Simulation summary

TiNb$_{2}$Cu (P4mm, no. 99), neutral H interstitial defect, supercell size: 32 atoms | r2SCAN+SOC | density of states N(E) averaged over approximately E$_{F}$ ± 0.4 eV: 0.945 states/eV per atom
(110)-oriented Fe$_{2}$PtPdNi$_{2}$ surface (P4/mmm, no. 123), d$_{slab}$ = 3.7 Å | GGA-PBEsol | surface energy γ: 2.31 J/m2